crystal; space group; case; method; result
Zr2AuGa; I4/mmm; -; PBEsol; "ρλ figure of merit for c-axis transport 15.71 10⁻¹⁶ Ω m²; isotropic Poisson ratio (VRH) 0.383; longitudinal wave speed cL in a polycrystal 4.175 km/s; shear sound speed (polycrystalline) 1.817 km/s; elastic-constant Debye temperature TD 230.8 K"
tetragonal Zr4Hf; I4/m, #87; -; r2SCAN; ρλ figure of merit for c-axis transport 7.810 10⁻¹⁶ Ω m²
hexagonal SnNi3La2; P-6m2, #187; in the La2Ni3Ge lattice; PBEsol; ρλ figure of merit for c-axis transport 27.30 10⁻¹⁶ Ω m²
tetragonal Co2LaB2; I4/mmm, #139; -; r2SCAN; ρλ figure of merit for c-axis transport 12.14 10⁻¹⁶ Ω m²
tetragonal Al3Ni2Pt; P4/mmm, #123; -; PBEsol; ρλ figure of merit for c-axis transport 9.830 10⁻¹⁶ Ω m²
hexagonal NiZnLa2Sb2; P-6m2, #187; -; r2SCAN; ρλ figure of merit for c-axis transport 188.4 10⁻¹⁶ Ω m²
Ba2SrCa; P4mm; -; r2SCAN; ρλ figure of merit for c-axis transport 64.25 10⁻¹⁶ Ω m²
hexagonal ZnCaGe; P63/mmc, #194; -; PBEsol; ρλ figure of merit for c-axis transport 107.1 10⁻¹⁶ Ω m²